First-principles data

Mg2InSbN4 (space group Pmn21), Sn on In's site | a hydrogen-like model (on r²SCAN's band mass) (remark: a hydrogen-like estimate) | HSE06-calculated depth ΔE of the deepest defect level from the closer of E<sub>c</sub> and E<sub>v</sub> 0.03 eV | ionisation energy of the Sn donor (E<sub>CBM</sub> − E<sub>D</sub>) from HSE06 0.03 eV